Computed values

Calculations on an O atom (bonded to 2 In and 1 Ga; 3.75 Å from the defect) at an O vacancy holding one H (charge +1; as H on metal; the missing O was bonded to 1 Ga and 2 Zn; nearest metals Ga at 1.7 Å, Zn at 2.2 Å, Zn at 2.3 Å, Ga at 3.2 Å and Ga at 3.4 Å) in am-InGaZnO4 with HSE06 on r2SCAN geometries (remark: such values missed their lab check; a learned potential made the glass) yield a quadrupole coupling C_Q of ¹⁷O of 4.69 MHz.